Compound & Space group & System & Method & Result \\
\hline
GaAl$_{3}$P$_{4}$ & No. 215 & fluorine replacing phosphorus, ordered phase of the alloy & r2SCAN & fluorine Bader net charge at a total defect charge of +2 -0.96 e; fluorine Bader net charge at a total defect charge of 0 -1.00 e \\
the gas-phase silylation SiF4 + SiHCl3 → SiCl3SiF3 + HF & - & - & ωB97X-D3(BJ) & entropy change of the reaction at 298 K and 1 bar -3.4 J/(mol K); ZPE contribution to the enthalpy of reaction -4.0 kJ mol⁻¹ \\